Calculated properties

Q: What does DFT (PBEsol) give for AlAgTa (Imma)?
A: The lowest optical phonon at the zone centre (negative if imaginary) is 42.61 cm⁻¹.